DFT results

Q: What does HSE06 ΔSCF on r2SCAN geometries give for a Zn atom (with a share of the trapped electrons; neighbours O at 1.97, 2.02 and 2.07 Å; nearest metal Zn at 2.38 Å; 2.65 Å from the defect) at interstitial H (charge -1; as a hydroxyl; nearest metals Zn at 2.5 Å, Ga at 2.7 Å, Zn at 2.7 Å, In at 2.8 Å and Zn at 2.8 Å) in amorphous InGaZnO4 (remark: not checked against measurements; a learned potential made the glass; metals trap two of the electrons, and in HSE06 such forms are almost never as stable as charge +1; includes a lasting rearrangement of the glass; without the cell's charged background, about 0.2 eV higher per unit of positive charge)?
A: The Zn 2p chemical shift in binding energy, referenced to the average of all Zn sites in the defect-free film is 0.16 eV.